DFT results

Ca₂Ge₃O₈ [C2/m], (311̄) facet by HSE06, as a correction to r2SCAN+rVV10 → IP_HSE06 7.94 eV, E_vac − EC (HSE06) 2.82 eV
BaTl₂Sb [P4/mmm] by r2SCAN+rVV10 → mean atomic volume 32.5 Å3/atom
LiSrBS₃ [Pnma] by r2SCAN, averaged at 300 K, over all directions → avg. mh* 1.65 mₑ
BaAgSF [P4/nmm] by HSEsol → calculated band gap Eg 2.50 eV
HfTi₂C₃ [Immm], F in an interstitial position by r²SCAN → change in total magnetic moment of the cell on adding one F atom 0.00 μB
Cu2ZnSnSe2S2 [Fmm2] by HSE06 → valence band complexity factor Nv*K* from HSE06 1.6, HSE06 hole effective mass along the lightest direction 0.25 mₑ, HSE06-calculated hole mass mh along the highest-mass direction 3.17 mₑ, smallest HSE06-calculated vertical energy distance from the hole band to the next band near the VB edge 0.08 eV, assured p-type complexity factor at the HSE06 level 1.6, assured valence-band density of states effective mass at the HSE06 level 0.72 mₑ
ScPtSn [P-62c], (11-22) surface by r²SCAN → E_surf 1.15 J/m2
CaBiO₃ [P2₁/c], (113̄) facet by the study of adsorption in HSE06+D4 (starting from r2SCAN's structures) (remark: at this coverage) → ΔE_ads(OH) at the HSE06-D4 level 0.64 eV
TlPrTe₂ [R3̄m] by HSE06 (remark: 4f levels left out) → calculated min. direct gap 1.83 eV, bandgap calculated with spin–orbit coupling (SOC) 0.87 eV
Ta(NS2)8(AsF6)7F6 [C2/m] by rev-vdW-DF2 → mean atomic volume 16.1 Å3/atom
HeSr3Al2O6 [I4/mmm] by r²SCAN → calculated band gap Eg 4.07 eV
KNaTiO₃ [C2/c] by r²SCAN → calculated min. direct gap 4.17 eV
ZrNbGa [I4/mmm] by r²SCAN → net spin moment 0.00 μB per atom
ScFe₁₀Si₂ [C2/m] by r²SCAN → enthalpy of formation -0.19 eV atom⁻¹
LaMg₃Ir [Pnma] by r2SCAN+rVV10 → weighted surface energy of the Wulff shape 0.959 J/m2, percentage of total facet area from the dominant form in the equilibrium morphology 32 %, ECS flatness 1.01, Wulff shape elongation 1.29, sphericity of the equilibrium crystal shape 0.93, energy of formation of a 5 nm nanocrystal -0.181 eV atom⁻¹
NbVCo [Amm2] by r²SCAN → enthalpy of formation -0.11 eV atom⁻¹
Li₅GaGe₂O₈ [Cc], (100) facet by r²SCAN → E_surf 1.15 J/m2
zinc hexafluorogermanate [R3̄] by r²SCAN → net spin moment 0.00 μB per atom
K2Cu4S3 [C2/m] by HSE06 → calculated band gap Eg 1.12 eV
HgTeSe₂ [C2/m], (100) facet by r2SCAN+rVV10 → E_vac − E_VBM 5.28 eV
Ge3TeSe2 [P3m1], (10-11) surface by r2SCAN+rVV10 → E_surf 0.46 J/m2
rubidium arsenide [P6₃/mmc] by r²SCAN → G 5 GPa, E 14 GPa
RbSb2Se4 [P-1] by r2SCAN+rVV10 → bulk elastic modulus 22 GPa
Zr₂Mn₃Ni [R3̄m], (123̄2) facet by r²SCAN → E_surf 2.05 J/m2
Cd₃ZnS₄ [P4̄3m] by r2SCAN+rVV10, without spin-orbit coupling, averaged at 300 K, over all directions → avg. mh* 0.92 mₑ
Co₂Ir [Cm] by r²SCAN → net spin moment 1.44 μB per atom
Zn₃TeSe₂ [Cc], (010) facet by RPBE → DFT (RPBE) adsorption energy for H* 1.66 eV
Ca₇Ti₈SnO₂₄ [I4̄m2] by HSE06 → net spin moment 0.00 μB per atom
AgHf₁₄ZrO₃₂ [P1], (101̄) facet by r²SCAN (remark: may be polar) → E_surf 1.48 J/m2
ZnNi2O3(O2) [C2/m] by r²SCAN → Wulff shape elongation 1.06, ECS flatness 1.55, percentage of total facet area from the dominant form in the equilibrium morphology 42.5 %, weighted surface energy of the Wulff shape 0.66 J/m2, energy of formation of a 5 nm nanocrystal -0.917 eV atom⁻¹, sphericity of the equilibrium crystal shape 0.82
HoGaO₃ [Pnma] by r²SCAN → bulk elastic modulus 206 GPa
Nb₃GaN [Cmcm] by r2SCANh → enthalpy of formation -0.84 eV atom⁻¹